Calculated properties

Crystal, Symmetry, System, Method, Remark, Result
Pca2_1 HfO₂ (001) slab in vacuum (3 cation layers), -, "polar axis along c, 2 H₂O adsorbed on each surface and 1 H⁺ transferred from the positive to the negative surface per 26 Å² cell", r2SCAN+rVV10, not checked against measurements, mean cation Bader charge Q_B in cation layer 1 from the positively polarised surface 2.66 e; mean cation Bader charge Q_B in cation layer 2 from the positively polarised surface 2.66 e; mean cation Bader charge Q_B in cation layer 3 from the positively polarised surface 2.67 e
beta-Si3N4, P63/m, "interstitial O next to interstitial O, charge 0, C1 symmetry, local vibrational mode: the 2nd highest of 2 found about its light atoms, in a phonon gap", PBEsol at r2SCAN's lattice, "its lab check passed, but had no case like this; further local modes may be missing; may lie within the host's longitudinal optical band", ω_harm 771 1/cm
"slab model of the tetragonal ZrO₂ (110) surface (P42/nmc, free-standing, 8 cation layers)", -, "indices referred to a 3.6 × 3.6 × 5.2 Å cell, in-plane lattice parameters optimized, as-cut areas used, clean surfaces", r2SCAN on r2SCAN+rVV10 geometries, not checked against measurements, surface formation energy (mean of both faces) 1.70 J/m2; excess energy over the monoclinic bulk crystal (space group P21/c) 430.9 meV per cation; E_rel of the parent crystal (reference: bulk monoclinic P21/c) 79.8 meV per cation; magnitude of the vacuum-level step across the film 0.01 eV
the reaction CO2* → CO* + O* on Rh(211) precovered with 15.0 O per nm², -, 1.07 nm² cell, rev-vdW-DF2, "the barrier may be too high, as the path starts above the reactants' lowest state; the layer rearranges into a higher form than its reference, and a lower one may exist; the search may have missed a lower arrangement of the layer", "C-O bond length in the transition state (breaking bond) 1.55 angstrom; ν_imag of the transition state (magnitude, slab frozen) 282 1/cm; total net Bader charge of the adsorbed species in the TS geometry -0.68 e; ZPE difference between transition state and initial state -0.06 eV"